Simulation summary

1. RbLaCuO3 in Imm2, at 6 GPa: PW91 volume 15 Å³ per atom